defect complex of an oxygen vacancy and an added hydrogen atom near the a-HfO2/a-In2O3 heterointerface, 2.4 Å into the amorphous In2O3 from interface 1 / HSE06 hybrid DFT (remark: one site in one model; shallow levels aren't counted; the passivant doesn't stay bonded at the defect; includes a wider rearrangement of the stack) / stable charge across the gap of amorphous In2O3 3 e